Calculated properties

- Bi₃SbS₆ (103̄) in P2₁/m, monoclinic: r²SCAN+rVV10 γ_surf 0.3 J m-2
- ZnSiSb₂ (101) in I4̄2d, tetragonal: r²SCAN+rVV10 ionization potential 4.6 eV
- LaRh3B2 in P6/mmm, (10-11) surface: r²SCAN γ_surf 1.4 J m-2
- RhZn₄ in I4/m, tetragonal: r²SCAN (remark: the crystal is unstable) energy change ΔE_rxn on separating out solid Zn -0.10 eV per Zn atom
- Sc2RuAu in Fm-3m, (110) surface: r²SCAN γ_surf 1.4 J m-2
- ZrTi2N3 in Immm: r²SCAN magnetization M 0.0 μB/atom
- YBiTe₃ in R3m, rhombohedral: r²SCAN+rVV10 (remark: the crystal is unstable) energy released on O₂ uptake 8.67 eV per molecule
- Ca₄N₂ClF in R3̄m, rhombohedral: HSE06 calculated minimum direct band gap 3.32 eV